DFT results

Calculations on an As DB with one Al, one Ga and one In back bond near the Al2O3/As-terminated In0.5Ga0.5As(001) interface (1.0 Å into the In0.5Ga0.5As from interface 2, the lower As-terminated (001) face of In0.5Ga0.5As against Al2O3, total charge 0, reaction: As-H + HCl → As-Cl + H2) with r2SCAN+rVV10 (remark: one path at one site in one model; an end point may not be fully relaxed; the path dips below its end; not checked against measurements) yield a final-state energy relative to the isolated neutral passivated site and gas-phase HCl of 0.36 eV.